Calculated properties

crystal, symmetry, functional, result
triclinic La₂PdSiO₆, P1̄, "the learned potential PET-MAD, at its own relaxed structure and not DFT's", volume V after geometry optimisation with a machine-learned force field 16.40 Å3/atom; MLIP formation energy (MLIP-relaxed structures) -2.835 eV/atom; machine-learned force field energy above the hull of competing phases at MLFF-optimised geometries 173 meV per atom
1T-VS₂, P3̄m1, r2SCAN+rVV10, modulus of rigidity 32 GPa; elastic modulus (E) 76 GPa